DFT-r2SCAN run on ZrV2O7 (space group C2/c) (remark: with a line 81% as strong at 1001 cm⁻¹) finished: strongest Raman line between 700 and 1400 cm⁻¹ = 794 cm⁻¹